Calculated properties

## Ta5Zr2C7 (C2/m)
PW91 results
density of states N(E) averaged over approximately EF ± 0.4 eV: 0.292 states/eV per atom

## molybdenum (Im-3m)
rev-vdW-DF2 results
density of states N(E) averaged over approximately EF ± 0.4 eV: 0.693 states/eV per atom

## 211 MAX phase AlZr2C, point defect B_C, doped with 25% boron
GGA-PBE results
remark: doubtful: the average over energy may be far from the value at the Fermi level itself, and can even change the other way
density of states N(E) averaged over approximately EF ± 0.4 eV: 0.513 states/eV per atom

## InAg3 (Cmmm), point defect Pt_Ag (site 2 of 2), (110)-oriented, in-plane biaxial strain of +0.5%, 1 of 24 sites doped
revTPSS results
density of states N(E) averaged over approximately EF ± 0.4 eV: 0.294 states/eV per atom

## C15 Laves phase BaPd2 (Fd-3m), Li substituting for Pd, 1 in 16
r²SCAN results
remark: doubtful
density of states N(E) averaged over approximately EF ± 0.4 eV: 0.296 states/eV per atom

## Ru2SrBaO6 (Imm2), point defect N_O (site 2 of 3), doped with 16.7% nitrogen
GGA-PBE results
density of states N(E) averaged over approximately EF ± 0.4 eV: 0.398 states/eV per atom
electron spin polarization in an energy window around EF: -3.53 %
total magnetic moment per cell: 0.217 μ_B

## Ag3Sb (Pmmn)
SCAN results
density of states N(E) averaged over approximately EF ± 0.4 eV: 0.206 states/eV per atom

## CoMgO2 (R-3m)
rSCAN results
density of states N(E) averaged over approximately EF ± 0.4 eV: 0.063 states/eV per atom
electron spin polarization in an energy window around EF: -100 %
highest spin magnetic moment among all atomic sites: 2.653 μ_B